Simulation summary

compound  symmetry  case  theory  result
CdZn2SeS2  Cc  -  HSE  computed E_gap 2.4 eV
LaAgZn2  Fm-3m  -  LDA  average volume per atom 19 Å3/atom
MgAl2HfO6  R3  on the lattice of MgGa2HfO6  r²SCAN  lowest zone-center optical phonon frequency (negative if imaginary) 176.6 cm^-1
Pt2CuZn  I4/mmm  -  r²SCAN  bulk resistivity at room temperature 4 uOhm cm